Compound	Space group	Functional	Result
Co2VSi	Fm-3m	r²SCAN	largest atomic magnetic moment 1.20 μB; magnetic polarization J 0.78 T; magnitude of the spin polarization at the Fermi level 100 %; magnetic energy difference ΔE = E_other − E_FM (lowest-energy other order) 99 meV per magnetic atom
Ag3FeV2O8	C2/c	r²SCAN+U	largest atomic magnetic moment 4.00 μB; magnetic polarization J 0.00 T; magnetic energy difference ΔE = E_other − E_FM (lowest-energy other order) -3 meV per magnetic atom